Calculated properties

(2×1)-O/W(110) with 1/2 ML of O at 3-fold sites, reaction H2O → OH* + H* (dissociative adsorption), slab model with a 1.13 nm² lateral cell by rev-vdW-DF2//r2SCAN+rVV10 (remark: r2SCAN+rVV10 missed its lab check on barriers) → transition-state energy relative to the adsorbed state 0.38 eV, transition-state energy relative to the separated reactants -0.24 eV, ΔE‡_rev 0.16 eV
amorphous TiSi2O6, reaction Ti-O + NH3 → Ti-NH2 + H-O of one molecule with one Ti-O bond, at one 1.79 Å bond picked as typical, with the attacked Ti bonded to 5 O, and the leaving O to 2 Ti at an angle of 120° to the bond by r2SCAN+rVV10 (remark: barely checked against measurements; a learned potential made the glass; other bonds change too; probably about 0.2 eV too low, to judge by coupled cluster on molecules; the search is unsure in glasses with a metal; the attacked bond doesn't fully break; a higher saddle may lie on the way) → reaction barrier measured from the molecule's most stable state beside the bond 1.68 eV
amorphous HfO2 with 6.7 F per nm², ligand transfer F* + GaCl3 → Cl* + GaFCl2, which hands Cl to a top Hf atom (originally bonded to 5 F and 1 O), 1.19 nm² cell by HSE06-D3(BJ)//r2SCAN+rVV10 (remark: r2SCAN+rVV10 missed its lab check on barriers; a higher saddle may lie on the way; a lower path may exist; one patch of a glass that a learned potential made; the barrier may be largely the molecule's release from another site; the surface is metastable, as it has a lower form) → ΔE‡ relative to the adsorbed state 0.86 eV, transition-state energy relative to the separated reactants -0.84 eV, backward barrier from the adsorbed product state 0.31 eV
amorphous SiO2 with a surface OH density of 4.1 nm⁻², reaction O-H* + O-Si(OH)3* → (O)2Si(OH)2* + H2O (condensation; following O-H* + SiCl4 → O-SiCl3* + HCl and then O-SiCl3* + H2O → O-SiCl2(OH)* + HCl and then O-SiCl2(OH)* + H2O → O-SiCl(OH)2* + HCl and then O-SiCl(OH)2* + H2O → O-Si(OH)3* + HCl; the grafted Si is bonded to one O of the surface), simulation box cross-sectional area: 1.45 nm2 by rev-vdW-DF2//r2SCAN+rVV10 (remark: not checked against measurements; one patch of a glass that a learned potential made) → energy barrier 1.00 eV, backward activation energy from the adsorbed product complex 0.74 eV
clean (001) surface of germanium with 2×1 periodicity, reaction InCl3(g) → InCl2* + Cl* (dissociative adsorption; the two halves go to neighbouring atoms of two dimers in one row) at whichever two nearby dimer atoms give the lowest path (bare Ge and bare Ge), slab model with a 2.56 nm² lateral cell by r2SCAN+rVV10 (remark: this method missed its lab check on barriers; a lower path may exist; a state with two lone dangling bonds may have a lower, spin-polarized form; the saddle may be that of another motion) → transition-state energy relative to the adsorbed state 0.50 eV, transition-state energy relative to the separated reactants -2.24 eV
MgCl2(10-14) facet, ligand transfer Cl* + Zn(C2H5)2 → C2H5* + ZnCl(C2H5), which hands C2H5 to a top Mg atom (originally bonded to 5 Cl), periodic surface cell, 1.56 nm² in area by ωB97M-V//r2SCAN+rVV10 (remark: r2SCAN+rVV10 missed its lab check on barriers; a lower path may exist; the saddle may be that of another motion) → ΔE‡ relative to the adsorbed state 1.64 eV, transition-state energy relative to the separated reactants 0.90 eV, backward barrier from the adsorbed product state 0.42 eV
adsorbate-free Si0.75Ge0.25(001)-(2×1) with its in-plane lattice constrained to that of Si (−1.0%), reaction Ga (adatom) + Si (top layer) → Ga (top layer) + Si (adatom) (an adatom's exchange into the top layer), slab model with a 2.36 nm² lateral cell by rev-vdW-DF2//r2SCAN+rVV10 (remark: not checked against measurements; a bare dimer is flat rather than buckled in some state; its electronic state is in doubt; one random arrangement of the alloy) → energy barrier 1.39 eV, ΔE‡_rev 0.75 eV
amorphous Si2N2O terminated with 1.7 NH2, 3.4 OH and 3.4 NH groups per nm², etch step (*NH)(*O)SiF2 + HCl(g) → (*NH)SiClF2 + *OH (HCl breaking the Si-O back bond; once the site has reacted with 1 HF), reacting Si with initial Si–F 1.58, 1.60 Å, Si–O 1.62 Å and Si–N 1.68 Å, 1.62 Å bond cleaved, 1.18 nm² supercell by RPBE//r2SCAN+rVV10 (remark: r2SCAN+rVV10 missed its lab check on barriers; a higher saddle may lie on the way; a proton is already shared or passed in the adsorbed state; its edge-sharing tetrahedra may be unusually reactive; one patch of a glass that a learned potential made; one site of one small amorphous model; the saddle covers only a later part of the step; the surface is metastable, as it has a lower form) → intrinsic activation barrier (referenced to the adsorbed reactants) 2.16 eV
LiF(100) facet, ligand transfer F* + AlH(CH3)2 → H* + AlF(CH3)2, which hands H to a top Li atom (originally bonded to 5 F), periodic surface cell, 1.18 nm² in area by RPBE//r2SCAN+rVV10 (remark: r2SCAN+rVV10 missed its lab check on barriers; no saddle was found; the ligand ends on another atom) → ΔE‡ relative to the adsorbed state 1.04 eV
H:Si(100)-2×1 with both atoms of every dimer singly terminated, reaction Si-H* + MgCp2 → Si-C5H5* + MgH(C5H5) (ligand's swap with surface hydrogen), simulation box cross-sectional area: 1.18 nm2 by r2SCAN+rVV10 (remark: not checked against measurements) → transition-state energy above the adsorbed reactants 1.65 eV, transition-state energy relative to the separated reactants 1.14 eV, backward activation energy from the adsorbed product complex 0.23 eV, effective activation barrier E_eff (maximum height of any state above any preceding state, desorption included) 1.75 eV
bare GaP(110), etch step (*P)2(*PH)GaCl → the surface without it + GaCl(g) (GaCl leaving; once the site has reacted with 1 HCl), 1.25 nm² cell by HSE06-D3(BJ)//r2SCAN+rVV10 (remark: not checked against measurements; a spin crossing wasn't calculated; a structure isn't fully relaxed; it's only for a move to another site; its electronic state is in doubt; the saddle may be that of another motion) → reaction barrier 3.40 eV, backward barrier from the adsorbed product state 1.29 eV
clean GaAs(110), reaction H2 → H* + H* (dissociative adsorption), slab model with a 1.35 nm² lateral cell by r2SCAN+rVV10 (remark: this method missed its lab check on barriers) → transition-state energy relative to the adsorbed state 1.28 eV, transition-state energy relative to the separated reactants 1.20 eV, ΔE‡_rev 0.83 eV, E_a,overall (largest energy increase from any state to a later one) 1.28 eV
fluorinated wurtzite ZnO(0001) with 5.6 bridging F per nm², etch step *ZnF + HF(g) → *ZnF-F + H (on 1 O), where F is shared with Zn and Zn (HF splitting its H-F bond), site Zn initially bonded to O (1.93 Å), O (1.93 Å), O (1.94 Å) and F (2.07 Å), 1.08 nm² cell by RPBE//r2SCAN+rVV10 (remark: not checked against measurements; a barrierless path may exist; the polar slab has an unscreened field) → intrinsic activation barrier (referenced to the adsorbed reactants) 1.41 eV, transition-state energy relative to the separated reactants 0.83 eV, backward activation energy E_a,b 0.65 eV
otherwise H-covered InN(000-1), reaction CH3* + H* → CH4(g) (recombinative desorption) at two neighbouring top atoms (N-CH3 and N-H), H on three top atoms in four, 1.30 nm² cell by r2SCAN+rVV10 (remark: this method missed its lab check on barriers; a higher saddle may lie on the way; a spin crossing wasn't calculated; its electronic state is in doubt; the saddle covers only part of the step) → energy barrier 3.76 eV, backward barrier from the adsorbed products 0.35 eV
otherwise H-covered diamond(001)-2×1, reaction B(CH3)3(g) → B(CH3)2* + CH3* (dissociative adsorption) at the two atoms of one dimer (bare C and bare C), slab model with a 1.01 nm² lateral cell by ωB97M-V//r2SCAN+rVV10 with a CCSD(T) cluster correction (remark: r2SCAN+rVV10 missed its lab check on barriers) → transition-state energy relative to the adsorbed state 0.78 eV, transition-state energy relative to the separated reactants 0.33 eV, ΔE‡_rev 2.79 eV, E_a,overall (largest energy increase from any state to a later one) 0.78 eV
a-La2Si2O7, reaction La-O + H2 → La-H + H-O of one molecule with one La-O bond, at one representative 2.53 Å La–O bond, attacked La coordinated by 8 O, leaving O by 4 La at 93°, 103° and 111° to that bond by r2SCAN+rVV10 (remark: barely checked against measurements; a learned potential made the glass; other bonds change too; probably about 0.2 eV too low, to judge by coupled cluster on molecules; the search is unsure in glasses with a metal) → reaction barrier measured from the molecule's most stable state beside the bond 1.56 eV
unpassivated Ta(110) surface, reaction Cl* + H* → HCl (ligand's removal by adsorbed hydrogen; following HCl → Cl* + H*), slab model with a 1.23 nm² lateral cell by r2SCAN+rVV10 (remark: not checked against measurements; no saddle was found) → energy barrier 3.97 eV
a-Nb2O5, reaction Nb-O + NH3 → Nb-NH2 + H-O of one molecule with one Nb-O bond, for one 3.39 Å Nb–O bond chosen for its low-energy transition state, attacked Nb coordinated by 5 O, leaving O by 2 Nb, Nb–O–Nb angles 113° and 134° to that bond by PBE0-D3(BJ) on r2SCAN+rVV10 geometries (remark: barely checked against measurements; a learned potential made the glass; other bonds change too; probably about 0.2 eV too low, to judge by coupled cluster on molecules; the search is unsure in glasses with a metal; includes the molecule's move from another atom, where it may react more easily; the attacked bond doesn't fully break) → reaction barrier measured from the molecule's most stable state beside the bond 0.99 eV
amorphous Si3N4 with NH2 and NH surface densities of 4.3 and 4.3 nm⁻², etch step (*N)3SiF + HF(g) → (*N)2SiF2 + *NH (HF breaking the Si-N back bond, with a neighbouring group of the surface as the proton's relay), attack on the 1.74 Å bond of the Si with pre-reaction bonds to F (1.61 Å) and N (1.74, 1.74, 1.75 Å), in a cell of 1.16 nm² by rev-vdW-DF2//r2SCAN+rVV10 (remark: r2SCAN+rVV10 missed its lab check on barriers; a higher saddle may lie on the way; a proton is already shared or passed in the adsorbed state; its edge-sharing tetrahedra may be unusually reactive; one patch of a glass that a learned potential made; one site of one small amorphous model; the saddle covers only a later part of the step; the surface is metastable, as it has a lower form) → intrinsic activation barrier (referenced to the adsorbed reactants) 2.00 eV
bare C-type (bixbyite) In2O3(111), etch step Br2(g) → Br (on 1 O) + Br (on 2 In) (Br2 breaking its Br-Br bond), simulation box with 1.78 nm² in-plane area by r2SCAN+rVV10 (remark: not checked against measurements; a barrierless path may exist; a lower path may exist) → intrinsic activation barrier (referenced to the adsorbed reactants) 0.15 eV, transition-state energy relative to the separated reactants -0.73 eV, backward activation energy E_a,b 0.84 eV
clean rutile SnO2(110) surface, etch step *OH + *OH → *O + H2O(g) (H2O forming from OH and a neighbouring OH; once the site has reacted with 2 HCl), simulation box with 1.29 nm² in-plane area by r2SCAN+rVV10 (remark: not checked against measurements; sensitive to the slab's thickness; the initial surface may have a lower form) → activation energy E_a 2.35 eV, backward barrier from the surface-bound products 0.71 eV
hydroxylated anatase TiO2(001), OH_t density = 4.7 nm⁻² (t = terminal), reaction (O)2Ti(NMe2)2* + H2O → (O)2Ti(NMe2)(OH)* + HNMe2 (co-reactant's ligand exchange; following O-H* + Ti(NMe2)4 → O-Ti(NMe2)3* + HNMe2 and then O-H* + O-Ti(NMe2)3* → (O)2Ti(NMe2)2* + HNMe2; the grafted Ti is bonded to two O of the surface), slab model with a 1.28 nm² lateral cell by r2SCAN+rVV10 (remark: this method missed its lab check on barriers; other bonds change too; the starting fragment isn't quite the equation's) → transition-state energy relative to the adsorbed state 0.79 eV
ZnF2(110), ligand transfer F* + Hacac → acac* + HF, which hands acac to a top Zn atom (originally bonded to 5 F), 1.65 nm² cell by HSE06-D3(BJ)//r2SCAN+rVV10 (remark: r2SCAN+rVV10 missed its lab check on barriers; a lower path may exist) → ΔE‡ relative to the adsorbed state 0.97 eV, transition-state energy relative to the separated reactants -0.60 eV, backward barrier from the adsorbed product state 0.05 eV
pristine AlAs(001) c(4×4)β, reaction AsH2C(CH3)3(g) → AsHC(CH3)3* + H* (dissociative adsorption) at the two atoms of one dimer (bare As and bare As), middle dimer of the dimer group, 1.28 nm² slab cell by rev-vdW-DF2//r2SCAN+rVV10 (remark: r2SCAN+rVV10 missed its lab check on barriers) → transition-state energy relative to the adsorbed state 1.65 eV, transition-state energy relative to the separated reactants 1.19 eV, E_a,overall (largest energy increase from any state to a later one) 1.65 eV
clean rutile GeO2(110) surface, etch step *OH + *OH → *O + H2O(g) (H2O forming from OH and a neighbouring OH; once the site has reacted with 2 HF), simulation box with 1.07 nm² in-plane area by HSE06-D3(BJ)//r2SCAN+rVV10 (remark: not checked against measurements; sensitive to the slab's thickness; the initial surface may have a lower form) → activation energy E_a 2.18 eV, backward barrier from the surface-bound products 0.79 eV
alpha-AlF3(11-20), ligand transfer F* + AlCl(CH3)2 → Cl* + AlF(CH3)2, which hands Cl to a top Al atom (originally bonded to 5 F), periodic surface cell, 1.39 nm² in area by r2SCAN+rVV10 (remark: this method missed its lab check on barriers; a higher saddle may lie on the way; a lower path may exist) → ΔE‡ relative to the adsorbed state 0.16 eV, transition-state energy relative to the separated reactants -1.84 eV, backward barrier from the adsorbed product state 0.23 eV
amorphous Al2O3 with 7.2 F per nm², etch step *AlF + *O + HF(g) + HF(g) → *AlF-F + *O-H + HF(g) (HF splitting its H-F bond over AlF and O, with a second HF as the proton's relay), at a site with one Al that starts bonded to F at 1.78, O at 1.80, O at 1.88, O at 1.88 and O at 1.88 Å, 1.11 nm² cell by RPBE//r2SCAN+rVV10 (remark: not checked against measurements; a higher saddle may lie on the way; a lower path may exist; one patch of a glass that a learned potential made; one site of one small amorphous model; the surface is metastable, as it has a lower form) → intrinsic activation barrier (referenced to the adsorbed reactants) 0.67 eV, transition-state energy relative to the separated reactants -0.70 eV, backward barrier from the surface-bound products 0.51 eV
clean InP(111)A-2×2, reaction GaCl3(g) → GaCl2* + Cl* (dissociative adsorption; GaCl2 goes to the P atom and Cl to the In atom) at two bonded surface atoms (bare In and bare P), 1.80 nm² cell by ωB97M-V//r2SCAN+rVV10 (remark: r2SCAN+rVV10 missed its lab check on barriers) → transition-state energy relative to the adsorbed state 0.20 eV, transition-state energy relative to the separated reactants -2.00 eV
(2×1) phase of H-covered Ge(001), reaction AsH3(g) + H* → AsH2* + H2(g) (exchange with a surface group; the two bonds swap partners) at a surface Sn atom next to Ge, slab model with a 2.56 nm² lateral cell by ωB97M-V//r2SCAN+rVV10 with a CCSD(T) cluster correction (remark: not checked against measurements) → transition-state energy relative to the adsorbed state 1.89 eV, transition-state energy relative to the separated reactants 1.64 eV, backward barrier from the adsorbed products 2.36 eV, ΔE‡_overall, largest rise from any state to a subsequent one, desorption step included 1.89 eV
PbF2 (β polymorph), (111) surface, ligand transfer F* + HCl → Cl* + HF, which hands Cl to a top Pb atom (originally bonded to 7 F), periodic surface cell, 1.35 nm² in area by RPBE//r2SCAN+rVV10 (remark: r2SCAN+rVV10 missed its lab check on barriers; a higher saddle may lie on the way; may include a rearrangement of the surface; no saddle was found; other bonds change too) → activation energy referenced to the starting configuration of the path 0.41 eV
hydroxylated hexagonal La2O3(0001) surface with 10.0 OH/nm², reaction O-AlMeCl* + H2O → O-AlCl(OH)* + CH4 (co-reactant's ligand exchange; following O-H* + AlMe2Cl → O-AlMeCl* + CH4; the grafted Al is bonded to one O and one OH of the surface), slab model with a 1.20 nm² lateral cell by r2SCAN+rVV10 (remark: this method missed its lab check on barriers; a higher saddle may lie on the way; the barrier may be largely the molecule's release from another site; the saddle covers only a later part of the step) → transition-state energy relative to the adsorbed state 1.23 eV, transition-state energy relative to the separated reactants 0.30 eV
otherwise clean GaSb(110), reaction H* + H* → H2(g) (recombinative desorption) at two bonded surface atoms (Ga-H and Sb-H), 1.58 nm² cell by r2SCAN+rVV10 (remark: this method missed its lab check on barriers) → energy barrier 1.13 eV, backward barrier from the adsorbed products 1.22 eV